formula; symmetry; functional; L* (CIELAB colour); colour parameter a*; CIELAB b* (+ yellow, − blue); chroma C*
tetragonal intermetallic Ti2Ga2Al; P4/m; DFT (r2SCAN); 76; 1; 2; 3